With the study of adsorption in HSE06 (starting from r2SCAN's structures), we obtain for the (100) surface plane of ordered Sr₀.₂₅Ca₀.₇₅HfO₃ (space group Pm) (slab: large) (remark: on one of two sides that nearly tie) a DFT-HSE06 adsorption energy of atomic fluorine of 0.686 eV.

With r2SCAN+rVV10, we obtain for dehydroxylated pyrophyllite (Al₂Si₄O₁₁) a bulk modulus B of 57 GPa.

With r2SCAN+U, we obtain for Y₂W₂O₇ (space group C2/m) a crystal density of 7.98 g/cm^3 and an energy relative to competing phases of 52 meV per atom.

Calculations on V₃Mo₂O₁₂ (space group Pbcn) with r2SCAN yield a crystal density of 3.33 g/cm^3, an energy relative to competing phases of 34 meV per atom, a cohesive energy E_c of 5.84 eV/atom and a D(E_F) of 0.21 per eV per atom.